{"formula": "H-terminated Si(001)-(2×1)", "case": "reaction SiH3CH3(g) + H* → SiH2CH3* + H2(g) (exchange with a surface group; the two bonds swap partners) at a surface Si atom, 2.36 nm² cell", "xc": "HSE06-D3(BJ)//r2SCAN+rVV10 with a ωB97M-V cluster correction", "remark": "not checked against measurements", "E_ads before reaction (negative = bound) [eV]": -0.31, "reaction energy after byproduct desorption, relative to the separated reactants [eV]": -0.15, "energy of the adsorbed products relative to the separated reactants, prior to desorption [eV]": -0.21, "desorption energy of the gas-phase product [eV]": 0.06}
{"formula": "two-atom system of uncharged Na and Al in free space", "case": "lowest electronic state found, positive if the Al end is positive", "xc": "scalar-relativistic r2SCAN", "dipole moment μ at an interatomic distance of 0.8 Å [D]": -2.64, "dipole moment μ at an interatomic distance of 0.9 Å [D]": -2.95, "dipole moment μ at an interatomic distance of 1 Å [D]": -3.22, "dipole moment μ at an interatomic distance of 1.1 Å [D]": -3.47, "dipole moment μ at an interatomic distance of 1.2 Å [D]": -3.67, "dipole moment μ at an interatomic distance of 1.3 Å [D]": -3.83}
{"formula": "gas-phase dissociation P(NMe2)2⁻ → P(NMe2) + NMe2⁻", "xc": "ωB97M-V//ωB97X-D3(BJ)", "remark": "not checked against measurements", "dissociation energy at 0 K [eV]": 2.86}
{"formula": "splitting of chemisorbed CH3OH into adsorbed CH3O and a hydrogen adatom on Si-terminated Mo3Si(110)", "xc": "r2SCAN+rVV10//rev-vdW-DF2", "remark": "not checked against measurements", "ΔE of reaction with adsorbates at infinite separation [eV]": -0.29}
{"formula": "reduced-density amorphous InGaZnO4 (ρ = 4.75 g cm⁻³)", "case": "O atom (bonded to 1 In, 1 Ga and 2 Zn; 2.41 Å from the defect) at interstitial H (charge -1; as H on metal; nearest metals In at 1.9 Å, Zn at 1.9 Å, In at 2.3 Å, Ga at 3.1 Å and In at 3.3 Å)", "xc": "r2SCAN", "remark": "not checked against measurements; a learned potential made the glass; usually not the lowest form at this charge; includes a lasting rearrangement of the glass; without the cell's charged background, about 0.2 eV higher per unit of positive charge; with the core hole its sign may differ", "O 1s BE shift (initial state only) vs. mean O BE of the defect-free film [eV]": 0.33, "O 1s BE shift (initial state only, same atom, defective minus pristine) [eV]": 0.04}
{"formula": "β-Si3N4(0001) slab capped with 6.0 NH2/nm² and 6.0 NH/nm²", "case": "etch step (*N)2(*NH)GeF + HCl(g) → (*N)2GeClF···*NH2 (HCl adding across the Ge-N back bond (to *NH); Ge in place of the reacting Si atom), 1.50 nm² cell", "xc": "transition-state theory on r2SCAN+rVV10", "remark": "this method missed its lab check on barriers; a higher saddle may lie on the way; a proton is already shared or passed in the adsorbed state", "common logarithm of the rate coefficient in s⁻¹ for crossing the barrier from the adsorbed state at 25 °C": -5.6, "common logarithm of the rate coefficient in s⁻¹ for crossing the barrier from the adsorbed state at 250 °C": 2.4, "common logarithm of the rate coefficient in s⁻¹ for crossing the barrier from the adsorbed state at 600 °C": 6.8}
{"formula": "MoO2F2 + SiH3N(CH3)2 → MoO2(N(CH3)2)F + SiH3F (ligand exchange, gas phase)", "xc": "PW6B95-D3(BJ)//ωB97X-D3(BJ)", "remark": "not checked against measurements", "Δ_rH(298 K) [kJ/mol]": -66.6}
{"formula": "gas-phase dissociative ionization e⁻ + AlH2(SiMe3) → AlH2 + SiMe3⁺ + 2 e⁻", "xc": "CCSD(T)//ωB97X-D3(BJ)", "remark": "not checked against measurements", "thermochemical reaction threshold ΔE(0 K) [eV]": 9.21}
{"formula": "clean (100) surface of TiN", "case": "C atom (bonded to H, C and N; one of 2 alike) of intact adsorbed 1,3-dimethylimidazol-2-ylidene, coverage 0.86 per nm²", "xc": "r2SCAN on r2SCAN+rVV10 geometries", "remark": "the hole is probably overscreened in this small cell; a charge-transfer final state, so the main line may lie higher", "final-state partial charge on C from Bader analysis, including the charge of the core hole [e]": -0.85, "change in adsorbate Bader electron population from the ground state to the core-hole state (overestimates electron transfer)": 0.92}
{"formula": "(111) cubic RuAl surface", "sg": "Pm-3m, #221", "case": "15.5 Å slab, with a stepped cut in a cell of 4.22 × 7.30 Å, for the Ru atom 1.24 Å below the outermost atom", "xc": "r2SCAN", "remark": "r2SCAN probably overstates the clean faces' magnetism", "net Bader charge [e]": -1.38, "shortest ruthenium-aluminum distance [Å]": 2.587, "on-site magnetic moment m [μB]": 0.71}
{"formula": "polar o-phase (Pca21) Hf0.5Zr0.5O2 (110) film with 8 layers of metal ions and vacuum on both sides", "case": "polar axis c, Hf and Zr in alternate planes, at -3% biaxial strain, bare", "xc": "one-shot HSE06 on r2SCAN+rVV10 orbitals and geometries", "remark": "not checked against measurements; it may have no barrier to the lower form; only metastable; the k-mesh can miss a band edge", "electron affinity measured from the bulk E_C to the mean of the two surface vacuum levels [eV]": 1.00}
{"formula": "phosphosilicate glass (PSG) with P:Si = 1:8 (Si32P4O74 model)", "case": "one CO2 molecule", "xc": "rev-vdW-DF2 on r2SCAN+rVV10 geometries", "remark": "not checked against measurements; the glass is a bond-switching model", "ΔE_sol (free gas → lowest-energy site, negative if exothermic, median over 5 cells) [eV]": -0.36}
{"formula": "the reactant complex of the gas-phase ligand exchange Al(CH3CH(CH3)O)(CH3)2 + AlH3 → AlH(CH3CH(CH3)O)(CH3) + AlH2(CH3)", "case": "singlet", "xc": "ωB97M-V//ωB97X-D3(BJ)", "remark": "not checked against measurements", "relative enthalpy ΔH at 298 K (isolated reactants taken as zero) [kJ/mol]": -188.3}
{"formula": "atomic nitrogen occupying a subsurface interstice of nickel/silicon-terminated NiSi(111)", "case": "axes b < a < c, the most weakly bound atom of an adsorbed layer of 10.4 N atoms/nm² (8 per cell), with the others left on the surface, most stable site up to 2.15 Å deep", "xc": "rev-vdW-DF2", "remark": "a whole plane shifted sideways, so it may depend on the slab's size; metastable, as a structure with a displaced host atom lies lower", "maximal host-lattice displacement u_max produced jointly by all N atoms in the cell [Å]": 1.25, "E_strain of the host lattice (whole cell, due to all N atoms) [eV]": 6.54}
{"formula": "the reaction cyclo[CH(CH2CH3)CH2CH2CH2CH2CH2]* → cyclo[C(CH2CH3)CH2CH2CH2CH2CH2]* + H* on Mo(111)", "xc": "optB88-vdW//rev-vdW-DF2", "remark": "the same calculation in rev-vdW-DF2 missed its lab check", "barrier height from the adsorbed reactant to the transition state [eV]": 0.66, "energy of the activated complex relative to the reactant in the gas phase [eV]": -0.21}
{"formula": "atomic H adsorbed on bare α-quartz SiO2(0001), closed by siloxane bridges", "case": "coverage 0.70 per nm²", "xc": "r2SCAN+rVV10", "shortest nonbonded H···O distance between adsorbate H and surface O [Å]": 2.92}
{"formula": "heavily doped SiGe (F-43m) with 0.926% substitution of Si by Ga ([Ga] = 2.2×10²⁰ cm⁻³)", "case": "ordered alloy, periodic array of neutral dopants, at the undoped r2SCAN lattice, no spin-orbit coupling", "xc": "LAK on r2SCAN geometries", "remark": "not checked against measurements", "hole–dopant coupling strength (RMS matrix element × cell volume, Δk = 0.38 Å⁻¹, 0.14 eV from the VBM) [eV Å³]": 110}
{"formula": "monoclinic ScAl7N8", "sg": "Cm, #8", "case": "In replacing Al, an ordered alloy, on the 2a site with 4 N neighbours at a mean 1.91 Å", "xc": "HSE06", "remark": "a charge may not be stable; the host's gap may be too narrow", "(0/-1) acceptor level above the valence band [eV]": 5.17, "(0/-1) acceptor level below the conduction band [eV]": 0.21, "(-1/-2) double acceptor level above the valence band [eV]": 5.20, "(-1/-2) double acceptor level below the conduction band [eV]": 0.18}
{"formula": "a free-standing (001) film of 6 cation layers cut from β (C2/m) Ga2O3", "case": "indexed on a 12.2 × 3.0 × 5.8 Å cell, 2×1 cell, with 2 HF taken up on each face per 37 Å² cell", "xc": "r2SCAN+rVV10", "remark": "not checked against measurements", "surface energy (mean of both faces, relative to the crystal and free HF at 0 K) [J/m²]": -0.38, "energy relative to the bulk β (C2/m) phase and free HF at 0 K [meV per cation]": -72.7, "reaction energy per HF taken up by the bare film (negative if exothermic) [eV]": -2.610}
{"formula": "Si36N22C28H54 model of a-SiCN:H at 39 at% H", "case": "reaction Si-N + CH3OH → Si-OCH3 + H-N of one molecule with one Si-N bond, at one 1.77 Å bond picked as typical, with the attacked Si bonded to 1 N and 3 C, and the leaving N to 3 Si at angles of 113° and 119° to the bond", "xc": "r2SCAN+rVV10", "remark": "this method missed its lab check on reaction energies; the glass is a bond-switching model", "reaction energy relative to the gas-phase molecule and the pristine glass (negative = exothermic) [eV]": 0.44}
{"formula": "dissociation of adsorbed CH3C(CH2)N into CH2C(CH2)N* and H* on Al-terminated θ-CuAl2(001)", "xc": "rev-vdW-DF2", "remark": "this method missed its lab check; the surface itself rearranges", "barrier height from the adsorbed reactant to the transition state [eV]": 1.12}
{"formula": "gaseous NbCl5", "case": "10 Pa in 100 Pa of N2", "xc": "unimolecular rate theory on ωB97M-V//PBE0-D3(BJ)", "remark": "this method missed its lab check on main-group rates", "upper-limit log10 k_tot (k_tot in s⁻¹), single-step unimolecular dissociation, all channels, 100 °C": -19.7, "upper-limit log10 k_tot (k_tot in s⁻¹), single-step unimolecular dissociation, all channels, 200 °C": -12.0, "upper-limit log10 k_tot (k_tot in s⁻¹), single-step unimolecular dissociation, all channels, 300 °C": -7.1, "upper-limit log10 k_tot (k_tot in s⁻¹), single-step unimolecular dissociation, all channels, 400 °C": -3.9, "lower bound on the temperature at which the total one-step unimolecular decomposition rate reaches 0.01 s⁻¹ [°C]": 485}
{"formula": "the gas-phase dissociation ZnCl(dmae)⁺ (rearranged) → Zn(dmae) + Cl⁺", "case": "dmae: 2-dimethylaminoethoxo", "xc": "ωB97M-V//ωB97X-D3(BJ)", "remark": "not checked against measurements", "dissociation energy at 0 K [eV]": 9.50}
{"formula": "gas-phase oxidative addition Mo(CH2CHCH2)Cp(CO) + Si2H6 → Mo(CH2CHCH2)(SiH3)2Cp(CO)", "xc": "r2SCAN-D4//ωB97X-D3(BJ)", "remark": "the same calculation in ωB97M-V missed its lab check on activation energies; part of the path wasn't followed, so the barrier may be higher", "enthalpy of the singlet transition state for step 2 of 2 relative to the separated reactants at 298 K [kJ/mol]": -116.7}